Calculated properties

orthorhombic Ru₃Rh(100) surface (Amm2) / r2SCAN meta-GGA / adsorption energy of F by r2SCAN: -0.40 eV
rhombohedral Hf₃Ti₄Nb₉Ge₈C₁₂(0001) surface (R3m), slab: large / r2SCAN meta-GGA / adsorption energy of F by r2SCAN: -0.70 eV
triclinic Li₃Cu₄O₈(201̄) surface (P1̄), slab: large / r2SCAN meta-GGA / adsorption energy of F by r2SCAN: 2.02 eV
orthorhombic molybdenum monoboride (MoB) (Pnma), (410)-oriented surface, slab: large / r2SCAN meta-GGA / adsorption energy of F by r2SCAN: -0.69 eV
cubic Pd₃Cu(111) surface (Pm3̄m), slab: large / r2SCAN meta-GGA / adsorption energy of F by r2SCAN: 0.17 eV
FeNiP (Pnma), (100) surface, slab: large / r2SCAN meta-GGA / adsorption energy of F by r2SCAN: -1.10 eV